First-principles data

We ran PBEsol on calcium incorporated on the yttrium sublattice (CaY) in Y2IrAl3 (P6_3/mmc, No. 194) (1/12 substitution) and found that its density of states N(E) averaged over approximately E_F ± 0.4 eV is 0.536 states/eV per atom. When Sr3Ga2As4 (C2/m) is calculated with r2SCAN, the density of states N(E) averaged over approximately E_F ± 0.4 eV is 0.070 states/eV per atom. When the (110) face of Ba5Bi2O2 (C2/m, No. 12) (10.3 Å thick) is calculated with r2SCAN, the EA is 2.57 eV. We ran AM05 on Zn substituting for Cu in Rh2Cu (P-3m1) (1 in 9) and found that its density of states N(E) averaged over approximately E_F ± 0.4 eV is 1.199 states/eV per atom. When Al substituting for Sn (site 5 of 5) in Y2Rh3Sn5 (P21) (1 in 20) is calculated with HSE06, the substitution energy E_sub is 0.17 eV. We ran r2SCAN+SOC on Ba2MgP2 (Cmc2_1, No. 36) (remark: doubtful: it includes the strain energy of another functional's geometry) and found that its ΔH_f is -1.20 eV atom⁻¹. When IrPtGe4 (I4_1/amd, No. 141) is calculated with PBEsol, the wavenumber of the lowest-lying optical phonon at the Brillouin zone centre (negative if imaginary) is 88.99 1/cm. We ran PBEsol on AgHg2BSe4 (I-4, No. 82) and found that its wavenumber of the lowest-lying optical phonon at the Brillouin zone centre (negative if imaginary) is 16.51 1/cm. When chromium incorporated on the germanium sublattice (CrGe) in germanium disulphide (GeS2) (P4_2/nmc, No. 137) (1/8 substitution) is calculated with r2SCAN+SOC, the net spin magnetisation per cell is 1.989 Bohr magnetons, the maximum local spin moment is 2.070 Bohr magnetons and the largest orbital moment magnitude on any atom is 0.023 Bohr magnetons. When V3CrAl2C2 (P3m1, No. 156) is calculated with HSE06 (remark: doubtful: it includes the strain energy of another functional's geometry), the ΔH_f is -0.40 eV atom⁻¹. We ran PBEsol on the (110) surface of V4Fe5Ga (P4/mmm) (6.0 Å film) and found that its calculated band-gap energy is 0.00 eV. We ran rVV10 on a neutral tungsten-site vacancy (VW) in ordered W0.5Mo0.5S0.5Se1.5 (P2_1/m, No. 11) (24-atom supercell, referenced to the pure elements) and found that its formation energy is 4.11 eV. We ran HSE06 on the (001) face of Nb6Mo5Cu (Immm, No. 71) (20.2 Å thick) (remark: doubtful: it includes the strain energy of another functional's geometry) and found that its γ_surf is 2.98 J/m². When lead incorporated on the gallium sublattice (PbGa) (next to 3 Cu and 3 Ni) in Zr2Ni3CuGa2 (P3m1, No. 156) (1/8 substitution) is calculated with PBEsol, the density of states N(E) averaged over approximately E_F ± 0.4 eV is 0.585 states/eV per atom. We ran r2SCAN+D3(BJ) on a sheet of KSnFI2 (P21/m) (1 layer) and found that its cleaving energy is 0.26 J/m². We ran HISS on a neutral Sc vacancy in ScCoP (Pnma) (24-atom cell) and found that its density of states N(E) averaged over approximately E_F ± 0.4 eV is 0.301 states/eV per atom. We ran r2SCAN-L on a neutral niobium-site vacancy (VNb) (15-fold site) in Nb6CP2 (C2/m, No. 12) (27-atom supercell, referenced to the pure elements) (remark: doubtful: it includes the strain energy of another functional's geometry) and found that its formation energy is 2.60 eV. When Rb4Cu3AuO8 (Cm, No. 8) is calculated with HSE06, the mass per unit volume is 4.359 g/cm^3, the mean nearest-neighbor separation is 2.076 angstrom, the unit-cell edge length a is 9.738 angstrom, the lattice parameter b is 11.15 angstrom, the c lattice constant is 6.493 angstrom and the conventional unit-cell parameter β is 112.0 degrees. When the (110) face of Al2SiS (I-42d, No. 122) (15.7 Å thick) is calculated with LDA, the ionization energy is 5.25 eV. We ran r2SCAN on tetragonal perovskite SnTiO3 and found that its volume is 13.2 Å3/atom. When NiBi2 (Pa-3, No. 205) is calculated with r2SCAN+SOC, the density of states N(E) averaged over approximately E_F ± 0.4 eV is 0.522 states/eV per atom. When a sheet of MgMn2Cl6 (C2/m, No. 12) (1L nanosheet) is calculated with rVV10 (remark: not the ground state), the ΔH_f is -1.46 eV atom⁻¹. We ran HSEsol on the (10-10) surface of Al3AsSb2 (P63mc) (3.7 Å film) (remark: doubtful: it includes the strain energy of another functional's geometry) and found that its γ_surf is 0.54 J/m². We ran PBEsol on ordered Rb1.5Na0.5RuO4 (P-3m1, No. 164) and found that its maximum local spin moment is 0.846 Bohr magnetons. We ran r2SCAN+SOC on the (010) surface of Ti4W (P21/m) (6.9 Å film) (remark: doubtful: it includes the strain energy of another functional's geometry) and found that its γ_surf is 2.18 J/m². When cobalt incorporated on the iridium sublattice (CoIr) (site 2 of 2) in Zr4MoIr3 (I4/mmm, No. 139) (1/12 substitution) is calculated with r2SCAN+rVV10 (remark: doubtful: it includes the strain energy of another functional's geometry), the substitution energy E_sub is 1.07 eV. We ran HISS on the (11-20) face of yttrium selenide fluoride (YSeF) (P6_3/mmc, No. 194) (3.9 Å thick) and found that its calculated band-gap energy is 2.83 eV. When the (110) face of Zn3S2Se (Cmc2_1, No. 36) (11.3 Å thick) is calculated with HSE12s, the EA is 3.27 eV. We ran TM on the (100) face of Cu2ZnAl2 (Pmmn, No. 59) (8.1 Å thick) and found that its workfunction is 4.59 eV. We ran PET-MAD-S 1.6 (machine-learned potential) on MgGaAlSe2S2 (C2, No. 5) and found that its ΔH_f is -1.15 eV atom⁻¹. When the (100) face of strontium selenite (SrSeO3) (Pnma, No. 62) (6.2 Å thick) is calculated with vdW-DF-cx (remark: doubtful: it includes the strain energy of another functional's geometry), the γ_surf is 0.48 J/m². When the (100) face of USbSe (P4/nmm, No. 129) (10.2 Å thick) is calculated with LDA, the density of states N(E) averaged over approximately E_F ± 0.2 eV is 2.478 states/eV per atom and the spin polarization near the Fermi level is 88.24 %.